DFT results

cubic gallium(III) nitride (#216) ([100] tensile deformation with full transverse and shear relaxation) was studied in DFT (PBEsol), where its tensile stress (true) at 30% extension equals 62.7 GPa and its tensile stress (true) at 32.5% extension equals 65.8 GPa. Within r2SCAN meta-GGA, cubic beryllium telluride (#216) ([111] tensile deformation with full transverse and shear relaxation) is found to have a tensile stress (true) at 15% extension of 9.55 GPa. hexagonal boron nitride (#186) (hexagonal wurtzite, tensile loading parallel to [2-1-10], cell otherwise free to deform) was studied in DFT (PBEsol), where its tensile stress (true) at 15% extension equals 85.0 GPa. cubic trimolybdenum silicide (#223) (Cr₃Si-type phase, stretched in the [110] direction under uniaxial stress conditions) was studied in RPBE (remark: past the first instability in r2SCAN), where its tensile stress (true) at 20% extension equals 28.0 GPa, its tensile stress (true) at 22.5% extension equals 28.6 GPa, its tensile stress (true) at 25% extension equals 28.8 GPa, its tensile stress (true) at 27.5% extension equals 28.8 GPa, its tensile stress (true) at 30% extension equals 28.6 GPa and its tensile stress (true) at 32.5% extension equals 25.9 GPa. hexagonal cadmium(II) sulfide (#186) (hexagonal wurtzite, tensile loading parallel to [0001], cell otherwise free to deform) was studied in RPBE, where its tensile stress (true) at 1% extension equals 0.61 GPa, its tensile stress (true) at 2.5% extension equals 1.56 GPa, its tensile stress (true) at 5% extension equals 3.14 GPa, its tensile stress (true) at 7.5% extension equals 4.63 GPa, its tensile stress (true) at 10% extension equals 5.89 GPa and its tensile stress (true) at 12.5% extension equals 6.60 GPa. Within DFT (PBEsol), an ordered alloy formed by replacing 1 out of every 16 Cu atoms with La in copper (#225) (neutral Im-3m Cu₁₅La cell, [110] uniaxial tensile loading, all other stresses relaxed to zero) is found to have a tensile stress (true) at 6.2% extension of 1.75 GPa and a tensile stress (true) at 7.5% extension of 1.55 GPa. hexagonal cadmium selenide (#186) (hexagonal wurtzite, tensile loading parallel to [2-1-10], cell otherwise free to deform) was studied in DFT (PBEsol), where its tensile stress (true) at 1% extension equals 0.42 GPa, its tensile stress (true) at 2.5% extension equals 1.05 GPa, its tensile stress (true) at 5% extension equals 1.99 GPa, its tensile stress (true) at 7.5% extension equals 2.82 GPa, its tensile stress (true) at 10% extension equals 3.56 GPa and its tensile stress (true) at 12.5% extension equals 4.18 GPa. tetragonal pentatungsten trisilicide (#140) (W₅Si₃-type phase, stretched in the [001] direction under uniaxial stress conditions) was studied in DFT (PBEsol) (remark: past the first instability in r2SCAN), where its tensile stress (true) at 37.5% extension equals 33.7 GPa, its tensile stress (true) at 40% extension equals 33.7 GPa, its tensile stress (true) at 42.5% extension equals 33.2 GPa and its tensile stress (true) at 45% extension equals 32.2 GPa. Within r2SCAN meta-GGA, hexagonal silicon (#194) (hexagonal-diamond structure, in tension along [10-10], other stresses relaxed) is found to have a tensile stress (true) at 15% extension of 20.1 GPa, a tensile stress (true) at 17.5% extension of 21.1 GPa, a tensile stress (true) at 20% extension of 21.6 GPa, a tensile stress (true) at 22.5% extension of 21.7 GPa, a tensile stress (true) at 25% extension of 21.6 GPa and a tensile stress (true) at 27.5% extension of 21.2 GPa. Within r2SCAN meta-GGA, an ordered alloy with Ta on 1 of 8 Ti sites in TiN (Fm-3m) (neutral Ti7TaN8 cell of symmetry Fm-3m, in tension along [100], other stresses relaxed) is found to have a tensile stress (true) at 15% extension of 33.5 GPa and a tensile stress (true) at 17.5% extension of 32.3 GPa. Within RPBE, hexagonal rhenium (#194) ([2-1-10] tensile deformation with full transverse and shear relaxation) (remark: in r2SCAN the structure is unstable, or nearly so, even before it's strained; the structure may change to another form before the highest stress) is found to have a tensile stress (true) at 10% extension of 19.3 GPa, a tensile stress (true) at 12.5% extension of 20.3 GPa, a tensile stress (true) at 14.2% extension of 20.8 GPa, a tensile stress (true) at 15% extension of 20.7 GPa, a tensile stress (true) at 15.6% extension of 20.5 GPa and a tensile stress (true) at 16.2% extension of 19.8 GPa. An ordered alloy formed by replacing 1 out of every 16 Mo atoms with Cu in molybdenum (#229) (neutral Mo₁₅Cu supercell, space group Pm-3m, uniaxial tension along [100], transverse stresses relaxed) was studied in r2SCAN meta-GGA, where its tensile stress (true) at 1% extension equals 3.34 GPa, its tensile stress (true) at 2.5% extension equals 7.98 GPa, its tensile stress (true) at 5% extension equals 14.6 GPa, its tensile stress (true) at 7.5% extension equals 20.0 GPa, its tensile stress (true) at 10% extension equals 23.9 GPa and its tensile stress (true) at 11.2% extension equals 24.9 GPa. Within RPBE, PtAl2 (Fm-3m) (fluorite-type structure, under a constant hydrostatic pressure of 4 GPa, in tension along [100], other stresses relaxed, stress and strain counted from the hydrostatic state) (remark: past the first instability in r2SCAN) is found to have a tensile stress (true) at 25% extension of 19.0 GPa, a tensile stress (true) at 27.5% extension of 21.3 GPa, a tensile stress (true) at 30% extension of 23.5 GPa, a tensile stress (true) at 32.5% extension of 26.0 GPa, a tensile stress (true) at 35% extension of 28.3 GPa and a tensile stress (true) at 37.5% extension of 30.3 GPa. cubic CuZn (#221) ([111] tensile deformation with full transverse and shear relaxation) was studied in RPBE (remark: past the first instability in r2SCAN), where its tensile stress (true) at 20% extension equals 11.8 GPa. SiC (P63mc) (wurtzite structure, in tension along [2-1-10], other stresses relaxed) was studied in DFT (PBEsol), where its tensile stress (true) at 30% extension equals 57.8 GPa. An ordered alloy formed by replacing 1 out of every 16 W atoms with Sc in tungsten (#229) (neutral W₁₅Sc supercell, space group Pm-3m, uniaxial tension along [100], transverse stresses relaxed) was studied in r2SCAN meta-GGA, where its tensile stress (true) at 1% extension equals 3.86 GPa, its tensile stress (true) at 2.5% extension equals 9.22 GPa, its tensile stress (true) at 5% extension equals 17.0 GPa, its tensile stress (true) at 7.5% extension equals 22.8 GPa, its tensile stress (true) at 10% extension equals 26.8 GPa and its tensile stress (true) at 12.5% extension equals 29.9 GPa. orthorhombic nickel germanide (#62) (MnP-type, b < a < c, uniaxial tension along [010], all other stress components relaxed) was studied in RPBE, where its tensile stress (true) at 15% extension equals 11.7 GPa, its tensile stress (true) at 16.2% extension equals 12.3 GPa, its tensile stress (true) at 17.5% extension equals 12.2 GPa and its tensile stress (true) at 20% extension equals 7.56 GPa. Within DFT (PBEsol), an ordered alloy formed by replacing 1 out of every 16 Ru atoms with Sb in ruthenium metal (#194) (cell formula Ru₁₅Sb, SG P-6m2, charge 0, tensile axis [0001], other σ_ij = 0) is found to have a tensile stress (true) at 1% extension of 4.96 GPa, a tensile stress (true) at 2.5% extension of 11.8 GPa, a tensile stress (true) at 5% extension of 21.8 GPa, a tensile stress (true) at 7.5% extension of 29.7 GPa, a tensile stress (true) at 10% extension of 34.7 GPa and a tensile stress (true) at 11.2% extension of 35.8 GPa. tetragonal magnesium fluoride (#136) (rutile type, tensile loading in the [100] direction, transverse and shear stresses relaxed) was studied in r2SCAN meta-GGA, where its tensile stress (true) at 15% extension equals 12.6 GPa, its tensile stress (true) at 17.5% extension equals 14.3 GPa, its tensile stress (true) at 20% extension equals 15.7 GPa, its tensile stress (true) at 22.5% extension equals 16.5 GPa, its tensile stress (true) at 25% extension equals 16.9 GPa and its tensile stress (true) at 27.5% extension equals 16.9 GPa. Ge3N4 (P63/m) (β-Si3N4-type structure, in tension along [0001], other stresses relaxed) was studied in RPBE, where its tensile stress (true) at 1% extension equals 3.32 GPa, its tensile stress (true) at 2.5% extension equals 7.86 GPa, its tensile stress (true) at 5% extension equals 14.6 GPa, its tensile stress (true) at 7.5% extension equals 20.0 GPa, its tensile stress (true) at 10% extension equals 24.2 GPa and its tensile stress (true) at 12.5% extension equals 27.3 GPa.